Simulation summary

Task: estimate the hybrid DFT (HSE06) result for rhombohedral LuOF [R-3m, no. 166].
Answer: calculated E_g^dir 6.96 eV and ρ 9.28 g cm⁻³

Task: estimate the rev-vdW-DF2 result for MgSn2F6 [R3].
Answer: ρ 4.21 g cm⁻³ and E_compound − E_competing phases 82 meV atom⁻¹

Q: What does r²SCAN+rVV10 with independent particles and HSE06's gap, at long wavelengths give for monoclinic Li3CaVN3 [C2/m, no. 12] (gap: HSE06, wavelength: 589, thickness: 500)?
A: The long-wavelength refractive index (IPA) is 2.59 and the static birefringence Δn (IPA) is 0.347.

Task: estimate the a learned potential, on a structure that the potential relaxed and DFT didn't result for MgBe2O3 [R3m].
Answer: equilibrium volume V_0 from ML force field relaxation only (no DFT relaxation) 7.94 A^3/atom, formation energy from a machine-learning potential on its own relaxed structure without DFT relaxation -2.937 eV/atom and ΔE_MLIP vs. competing phases (MLIP-relaxed, not DFT-relaxed) 202 meV atom⁻¹